Simulation summary

low-cristobalite SiO2(101) carrying 4.9 single silanol (≡Si–OH) sites per nm², etch step (*O)GeF3 + H2O(g) → *OH + GeF3(OH)(g) (H2O breaking the last Ge-O back bond; once the site has reacted with 2 HF; Ge in place of the reacting Si atom; the site also has a dative bond to *OH), cell area 1.63 nm² / HSE06-D3(BJ)//r2SCAN+rVV10 with a ωB97M-V cluster correction (remark: r2SCAN+rVV10 missed its lab check on barriers) / activation energy from the adsorbed state: 1.17 eV / saddle-point energy relative to the separated-reactant asymptote: 0.33 eV / transition-state energy relative to the adsorbed products: 0.95 eV / overall energy barrier (largest increase from any state to a subsequent one, including desorption): 1.17 eV
clean Si(001)-(2×1) whose top two atomic layers are Ge, reaction Si2H6(g) → SiH3* + SiH3* (dissociative adsorption; the two halves go to neighbouring atoms of two dimers in one row) at whichever two nearby dimer atoms give the lowest path (bare Ge and bare Ge), 2.36 nm² supercell / r2SCAN+rVV10 (remark: this method missed its lab check on barriers) / activation energy from the adsorbed state: 0.90 eV / ΔETS with reactants at infinite separation as reference: 0.35 eV / activation energy of the reverse reaction: 2.05 eV / energetic span of the reaction path (largest rise from any state to a later one): 0.90 eV